Calculated properties

1. CHf$_{6}$N$_{5}$ [C2/m]: DFT-PBEsol shortest distance from Hf to its first shell of neighbours 2.226 Å, longest distance from Hf to its first shell of neighbours 2.284 Å
2. HfNb$_{3}$O$_{8}$ [R-3m], biaxially strained by -1% in the (0001) plane: DFT-r2SCAN (remark: doubtful) shortest distance from Hf to its first shell of neighbours 2.180 Å, longest distance from Hf to its first shell of neighbours 2.197 Å